m-ZrO2, Si on the Zr site complexed with Sr on the Zr site, charge -1, spin 1/2, about C1 symmetry, nucleus: O with 1 O at 2.11 Å and 3 Zr at 2.17 to 2.27 Å, with the most spin; HSE06 (remark: this charge is never the stable one); principal ¹⁷O hyperfine value (smallest in size) 35.1 MHz; principal ¹⁷O hyperfine value (middle in size) 36.8 MHz; principal ¹⁷O hyperfine value (largest in size) -281 MHz; core-polarization part of the isotropic ¹⁷O hyperfine coupling 91.0 MHz
baddeleyite-type HfO2, Ba on the Hf site complexed with Nb on the Hf site, charge 0, spin 1/2, about C1 symmetry, nucleus: O with 1 O at 2.04 Å and 4 Hf at 2.13 to 2.77 Å, with the most spin; HSE06 (remark: this charge is never the stable one); principal ¹⁷O hyperfine value (smallest in size) 3.99 MHz; principal ¹⁷O hyperfine value (middle in size) 5.59 MHz; principal ¹⁷O hyperfine value (largest in size) -258 MHz; core-polarization part of the isotropic ¹⁷O hyperfine coupling 75.5 MHz
cubic MgO (Fm-3m), N on the O site complexed with the H interstitial, charge +1, spin 1/2, about Cs symmetry, nucleus: O with 6 Mg at 2.07 to 2.16 Å, 2.93 Å from the atom with the most spin, mean of 2 alike; HSE06; principal ¹⁷O hyperfine value (smallest in size) 2.12 MHz; principal ¹⁷O hyperfine value (middle in size) 2.13 MHz; principal ¹⁷O hyperfine value (largest in size) -30.2 MHz; core-polarization part of the isotropic ¹⁷O hyperfine coupling 8.98 MHz
ordered Hf0.5Zr0.5O2 (Pc), Al on the Hf site complexed with Sc on the Hf site, polar orthorhombic phase, Hf and Zr in alternate (001) planes, charge -1, spin 1/2, about C1 symmetry, nucleus: O with 1 Al at 1.91 Å, 1 Zr at 2.33 Å and 1 Sc at 2.58 Å, with the most spin; HSE06 (remark: this charge is never the stable one); principal ¹⁷O hyperfine value (smallest in size) 69.4 MHz; principal ¹⁷O hyperfine value (middle in size) 69.6 MHz; principal ¹⁷O hyperfine value (largest in size) -283 MHz; core-polarization part of the isotropic ¹⁷O hyperfine coupling 101 MHz
bixbyite In2O3 (Ia-3), Ge on In's site next to Zn on In's site, charge +1, spin 1/2, on the In site with 6 O at a mean 2.18 Å and the In site with 6 O at a mean 2.19 Å, about C1 symmetry, nucleus: O with 1 Zn at 2.19 Å and 3 In at 2.26 to 2.43 Å, with the most spin; HSE06 (remark: a lower, rearranged state exists); principal ¹⁷O hyperfine value (smallest in size) 53.0 MHz; principal ¹⁷O hyperfine value (middle in size) 53.8 MHz; principal ¹⁷O hyperfine value (largest in size) -252 MHz; core-polarization part of the isotropic ¹⁷O hyperfine coupling 89.0 MHz
α-Al2O3 (R-3c), C on O's site next to Ga on Al's site, charge 0, spin 1, about C1 symmetry, nucleus: O with 4 Al at 1.86 to 1.99 Å, 2.73 Å from the atom with the most spin, mean of 2 alike; HSE06; principal ¹⁷O hyperfine value (smallest in size) -8.60 MHz; principal ¹⁷O hyperfine value (middle in size) -8.72 MHz; principal ¹⁷O hyperfine value (largest in size) -18.8 MHz; core-polarization part of the isotropic ¹⁷O hyperfine coupling 2.42 MHz
alpha-quartz SiO2, N on the O site complexed with the Na interstitial, charge -1, spin 1/2, about C1 symmetry, nucleus: O with 2 Si at 1.59 to 1.66 Å, 1.66 Å from the atom with the most spin; HSE06 (remark: this charge is never the stable one); principal ¹⁷O hyperfine value (smallest in size) -13.9 MHz; principal ¹⁷O hyperfine value (middle in size) -14.1 MHz; principal ¹⁷O hyperfine value (largest in size) -19.8 MHz; core-polarization part of the isotropic ¹⁷O hyperfine coupling 1.03 MHz
β-Ga2O3 (C2/m), Fe on the Ga site complexed with Zn on the Ga site, charge -1, spin 5/2, on the Ga site with 4 O at a mean 1.84 Å and the Ga site with 6 O at a mean 2.00 Å, about C1 symmetry, nucleus: O with 2 Ga at 1.83 Å and 1 Fe at 1.97 Å, 1.97 Å from the atom with the most spin; HSE06; principal ¹⁷O hyperfine value (smallest in size) -12.6 MHz; principal ¹⁷O hyperfine value (middle in size) -15.0 MHz; principal ¹⁷O hyperfine value (largest in size) -19.7 MHz; core-polarization part of the isotropic ¹⁷O hyperfine coupling 2.38 MHz
hafnon (HfSiO4), La on the Hf site complexed with Y on the Hf site, charge 0, spin 1, about C1 symmetry, nucleus: O with 1 Si at 1.66 Å and 2 Hf at 2.18 to 2.29 Å, 2.26 Å from the atom with the most spin; HSE06 (remark: the defect's images may have set the spin's place); principal ¹⁷O hyperfine value (smallest in size) 0.87 MHz; principal ¹⁷O hyperfine value (middle in size) 1.57 MHz; principal ¹⁷O hyperfine value (largest in size) -80.9 MHz; core-polarization part of the isotropic ¹⁷O hyperfine coupling 23.1 MHz
hexagonal La2O3, Zr on the La site complexed with an O vacancy, charge -2, spin 3/2, on the O site with 4 La at a mean 2.39 Å, about C3v symmetry, nucleus: O with 4 La at 2.35 to 2.43 Å, 2.39 Å from the atom with the most spin, mean of 6 alike; HSE06; principal ¹⁷O hyperfine value (smallest in size) -0.24 MHz; principal ¹⁷O hyperfine value (middle in size) 0.53 MHz; principal ¹⁷O hyperfine value (largest in size) -1.77 MHz; core-polarization part of the isotropic ¹⁷O hyperfine coupling 0.57 MHz
orthorhombic Si2N2O (Cmc2_1), Al on the Si site complexed with F on the O site, charge -1, spin 1/2, about C1 symmetry, nucleus: O with 2 Si at 1.62 to 1.63 Å, 3.9 Å from the atom with the most spin; HSE06 (remark: this charge is never the stable one); principal ¹⁷O hyperfine value (smallest in size) -8.29 MHz; principal ¹⁷O hyperfine value (middle in size) -8.40 MHz; principal ¹⁷O hyperfine value (largest in size) -10.2 MHz; core-polarization part of the isotropic ¹⁷O hyperfine coupling 0.25 MHz
alpha-quartz GeO2 (P3_121), F on the O site complexed with Y on the Ge site, charge -1, spin 1/2, about C1 symmetry, nucleus: O with 2 Ge at 1.74 to 1.79 Å, 1.79 Å from the atom with the most spin; HSE06 (remark: this charge is never the stable one); principal ¹⁷O hyperfine value (smallest in size) -66.6 MHz; principal ¹⁷O hyperfine value (middle in size) -67.6 MHz; principal ¹⁷O hyperfine value (largest in size) -140 MHz; core-polarization part of the isotropic ¹⁷O hyperfine coupling 19.2 MHz